Rh₃VLa₂As₄ in C222, Sb_As (site 2 of 3), sublattice concentration 1/12 by r²SCAN → lattice parameter a 6.178 Å, b 6.184 Å, cell parameter along the c axis 10.05 Å, ⟨d⟩ from the doped site to its 4 NNs 2.560 Å, ΔV/V (per-atom volumes) 1.310 %
Ir₃RuO₈ in Immm by r²SCAN → lattice parameter a 6.324 Å, b 6.364 Å, cell parameter along the c axis 6.366 Å
AlZn₄Au₃Sr₂ in C222, Ga_Au (5-fold site), sublattice concentration 1/9 by GGA-PBEsol → lattice parameter a 6.011 Å, b 6.015 Å, cell parameter along the c axis 11.21 Å, ⟨d⟩ from the doped site to its 5 NNs 2.556 Å, ΔV/V (per-atom volumes) -0.407 %
AgY₄La in P4/mmm, Cu_Ag, sublattice concentration 1/4 by r²SCAN → lattice parameter a 3.596 Å, cell parameter along the c axis 14.29 Å, ⟨d⟩ from the doped site to its 8 NNs 3.069 Å, ΔV/V (per-atom volumes) -0.468 %
Hf5S4Se6 in P-1, Te substituting for S (site 2 of 2), 1 in 8 by r2SCAN+D3(BJ) → lattice parameter a 3.714 Å, b 7.198 Å, cell parameter along the c axis 14.27 Å, ⟨d⟩ from the doped site to its 3 NNs 2.859 Å, ΔV/V (per-atom volumes) 2.372 %
InSiS₃, freestanding sheet by r²SCAN → lattice parameter a 3.536 Å, b 11.86 Å, thickness between the outermost atoms 8.690 Å
ordered Sc₀.₂₅Al₀.₇₅N in Amm2, P_N (next to 4 Al), sublattice concentration 1/32 by HSE → lattice parameter a 3.192 Å, b 6.431 Å, cell parameter along the c axis 9.055 Å, ⟨d⟩ from the doped site to its 4 NNs 2.273 Å, ΔV/V (per-atom volumes) 2.091 %
stannite-type copper cadmium tin selenide, Ru_Sn, sublattice concentration 1/4 by r²SCAN → lattice parameter a 5.828 Å, cell parameter along the c axis 11.32 Å, ⟨d⟩ from the doped site to its 4 NNs 2.374 Å, ΔV/V (per-atom volumes) -2.300 %